First-principles data

LaLuN₂ in P4/mmm was studied in PET-OMat-S (machine-learned potential), where its Hill-averaged shear modulus GH equals 90.98 GPa, its VRH Young's modulus equals 223.8 GPa, its elastic stiffness constant C11 equals 253.6 GPa, its elastic stiffness constant C12 equals 81.54 GPa, its elastic stiffness constant C13 equals 77.28 GPa and its elastic stiffness constant C33 equals 263.8 GPa.

Pb₃Sn₂CdS₆ in C2/m was studied in PET-OMAD-S (machine-learned potential), where its Hill-averaged shear modulus GH equals 24.15 GPa, its VRH Young's modulus equals 63.31 GPa, its VRH Poisson's ratio equals 0.311, its polycrystalline P-wave velocity equals 3.617 km/s, its vt (polycrystal) equals 1.896 km/s and its Debye temperature from elastic constants equals 219.0 K.

TlUF₆ in R3̄ was studied in r²SCAN (remark: doubtful), where its Hill-averaged shear modulus GH equals 8.92 GPa, its VRH Young's modulus equals 23.15 GPa, its elastic stiffness constant C11 equals 42.65 GPa, its elastic stiffness constant C12 equals 15.32 GPa, its elastic stiffness constant C13 equals 6.32 GPa and its elastic stiffness constant C33 equals 33.76 GPa.

Ta₅W₄Mo in P4/mmm was studied in EAM (force field), where its Hill-averaged shear modulus GH equals 99.68 GPa, its VRH Young's modulus equals 262.3 GPa, its elastic stiffness constant C11 equals 343.7 GPa, its elastic stiffness constant C12 equals 183.7 GPa, its elastic stiffness constant C13 equals 184.1 GPa and its elastic stiffness constant C33 equals 344.4 GPa.